Computed values

- hydroxylated m-ZrO2(-111) at a bridging OH coverage of 4.5 nm⁻², surface Zr atom (bonded to 6 O, and to N of the adsorbate; 1.3 Å below the adsorbate-free surface's top heavy atom) beside the adsorbed product of the step O-H* + O-Hf(NMe2)3* → (O)2Hf(NMe2)2* + HNMe2 (earlier: Hf(NMe2)4 binds at O-H and loses NMe2 as HNMe2), adsorbed at a surface density of 0.75 × 10¹⁴ per cm²: r²SCAN ΔSCF on r²SCAN+rVV10 geometries (remark: its lab check passed, but had no case like this; the product may have lower forms; less sure for a transition metal in a compound) core-level Zr 3d5/2 binding-energy shift (relative to the substrate's own line) -0.12 eV, initial-state part of the Zr 3d5/2 shift (relative to the substrate's own line) -0.10 eV, final-state (screening) part of the Zr 3d5/2 shift (relative to the substrate's own line) -0.02 eV